| Formula | Case | Theory | Remark | ²H NMR quadrupolar coupling parameter C_Q [MHz] | Quadrupolar asymmetry |
|---|---|---|---|---|---|
| amorphous InGaZnO4 | H atom (neighbours In at 1.92 Å (which has 5 O), In at 1.98 Å (5 O); nearest O at 2.56 and 2.62 Å) at an O vacancy holding one H (charge +1; as H on metal; the missing O was bonded to 3 In and 1 Ga; nearest metals In at 2.2 Å, Ga at 2.3 Å, In at 2.3 Å, In at 2.7 Å and Ga at 3.6 Å) | LAK on r2SCAN geometries | such values missed their lab check, which had only other elements; a learned potential made the glass | 0.055 | 0.24 |